{"formula": "pyrochlore ytterbium digermanate", "xc": "DFT-r2SCAN", "magnetisation μ_0M [T]": 0.20}